compound	space group	system	functional	remark	result
Ti3Se2S4	C2/m	temperature: 600, bands: hse06	Boltzmann transport at a constant relaxation time (r2SCAN's bands fitted to HSE06's, with spin-orbit coupling)	-	Seebeck coefficient S at 600 K and zero doping 154 μV K⁻¹
Li3PdAl	R-3m	-	r2SCAN	-	ρ 3.47 g/cm³; cohesive energy 2.87 eV/atom; DOS at the Fermi level 0.31 per eV per atom
KGaSe2	C2/c	-	r2SCAN+rVV10	-	net magnetic moment μ 0.00 μ_B/atom
ordered Sr0.5Ca0.5IBr	C2/m	-	r2SCAN+rVV10	-	E_form -2.10 eV/atom
BaTiOF4	Pca2_1	-	r2SCAN	-	E_form -3.86 eV/atom
Ag4CuI4Br	I-4	-	DD-r2SCANH with spin-orbit coupling	-	DD-r²SCANH Eg(min. direct) − Eg(fundamental) 0.00 eV
AcAlI	P-3m1	-	r2SCAN+rVV10	-	volume 36.1 Å³/atom
Na2Ti5O11	C2/m	-	r2SCAN	-	static εr 40.7
K2SnI6	I4/m	-	r2SCAN+rVV10	without LO-TO splitting	maximum zone-center phonon frequency (no LO-TO splitting) 165 cm-1
KTe3	C2/m	-	r2SCAN+rVV10	-	E_form -0.45 eV/atom
LiBiOS	P4/nmm	-	r2SCAN+rVV10	-	highest hole effective mass in any crystal direction 5.27 mₑ; hole DOS mass 0.93 mₑ; VB1–VB2 splitting at the VBM 0.05 eV; closest approach in energy of the top valence band to the next lower band around the VBM 0.00 eV; hole effective mass averaged in the layer plane 0.10 mₑ
Na2HgS2	Ibam	-	r2SCAN	-	volume 24.1 Å³/atom
TaSeS	R3m	-	r2SCAN	-	E_form -1.07 eV/atom
Li8Ba	P-3m1	-	r2SCAN	-	ρ 1.30 g/cm³; signed distance to the hull of all other phases (positive above) 30 meV atom⁻¹; cohesive energy 1.60 eV/atom; DOS at the Fermi level 0.58 per eV per atom
Cs2NbSbO6	P21/m	temperature: 300	r2SCAN	-	highest principal lattice thermal conductivity (LTC) at room temperature from an r2SCAN phonon BTE calculation 2.02 W/(m K); minimum over directions of the lattice thermal conductivity κl at room temperature from r2SCAN Boltzmann transport 0.54 W/(m K); max-to-min anisotropy ratio of the phonon thermal conductivity at room temperature from r²SCAN BTE calculations 3.72; isotopically pure average lattice thermal conductivity at room temperature (r2SCAN, BTE) 1.13 W/(m K); mean relative spectral width of the phonon modes at room temperature from Boltzmann transport theory at the r²SCAN level 3.6 %; fraction of the phonon thermal conductivity carried by interband tunneling at room temperature (r2SCAN BTE) 19 %
Na5(HPO4)(PO4)	Pmn2_1	-	r2SCAN, of the electrons alone, at long wavelengths	-	real part of the refractive index 1.463; birefringence Δn 0.023
YRhH3	Cmcm	-	PBEsol	-	electron-phonon resistivity at room temperature along the direction of highest conductivity 6.28 μΩ-cm; electrical resistivity anisotropy ratio (max/min) 61.54; electron-phonon resistivity at 77 K in the Ziman approximation 1.17 μΩ-cm; temperature coefficient of the phonon-limited resistivity at room temperature 0.551 % per K; Drude relaxation time at room temperature 17.7 fs; Drude plasma frequency ωp from PBEsol 3.90 eV
MoTcRh2	I-4m2	-	r2SCAN	-	net magnetic moment μ 0.00 μ_B/atom
AlTaO4	P-42_1m	-	r2SCAN	-	ε∞ 4.33; lowest zone-centre optical mode frequency 129 cm-1; top of the phonon spectrum at Γ with the LO–TO correction applied 894 cm-1; mean wavenumber of the polar vibrational modes 190 cm-1
Mg2GaNbO6	R3	-	the learned potential PET-MAD, at its own relaxed structure and not DFT's	-	MLIP-relaxed volume 10.39 Å³/atom; E_f (MLIP energies, MLIP-relaxed geometries) -2.746 eV/atom; machine-learned force field energy above the hull of competing phases at MLFF-optimised geometries 46 meV atom⁻¹
Pd2TiTe2	P-3m1	-	PBEsol	-	net magnetic moment μ 0.00 μ_B/atom
rocksalt TiC	Fm-3m	-	phonons alone in PBEsol, at 300 K	-	electron λ_mfp(300 K) 22.2 nm
K2TaO3(OH)	Cm	-	r2SCAN	-	bulk elastic modulus 68 GPa
PrBr	P6_3/mmc	-	PBEsol	-	PBEsol (∂P/∂T)_V at room temperature 3.28 MPa/K; adiabatic temperature rise per unit pressure at room temperature (PBEsol) 13.1 K/GPa